ωB97M-V//ωB97X-D3(BJ) predicts that the dipolar dissociation (DD) channel e⁻ + BOCl → Cl⁻ + [BO]⁺ + e⁻ (gas phase) (remark: not checked against measurements) has a minimum energy thermochemically required for the reaction at 0 K of 14.65 eV.
one-shot HSE06 on r2SCAN+rVV10 orbitals and geometries gives a T-phase (P42/nmc) HfO2 (100) film with 8 layers of metal ions and vacuum on both sides (indexed on a 3.6 × 3.6 × 5.2 Å cell, with 1 HCl taken up on each face per 37 Å² cell) (remark: this method missed its lab check; sensitive to the arrangement of H; the k-mesh can miss a band edge) a bulk-referenced ionization potential (average of the two surfaces) of 8.86 eV.
DFT-r2SCAN predicts that one added water molecule (whole or as two hydroxyls) in amorphous In-Zn oxide (In:Zn = 2:1) (charge 0, as two hydroxyls, with O bonded to Zn at 2.00 Å, In at 2.17 Å, In at 2.56 Å, and O bonded to Zn at 1.93 Å, Zn at 1.98 Å, In at 2.55 Å) (remark: a learned potential made the glass) has a highest harmonic vibrational frequency of the defect atoms (host fixed) of 3172 cm-1 and a mean Bader charge on those oxygen atoms of -1.29 e.
B2GP-PLYP-D3(BJ)//ωB97X-D3(BJ) gives the gas-phase dissociative ionization e⁻ + SiMe(NC4H8) → Si(NC4H8) + CH3⁺ + 2 e⁻ (ligand: pyrrolidino) (remark: not checked against measurements) a minimum energy thermochemically required for the reaction at 0 K of 12.78 eV.